DFT results

wurtzite ZnO(0001) with a bridging hydroxyl coverage of 5.6 OH/nm², reaction O-H* + InMe2(dmp) → O-InMe(dmp)* + CH4 (first ligand exchange; dmp = 3-dimethylaminopropyl), A = 1.08 nm² per surface cell
functional: r2SCAN+rVV10
remark: the polar slab has an unscreened field
length of the new In-O bond in the product: 2.10 Å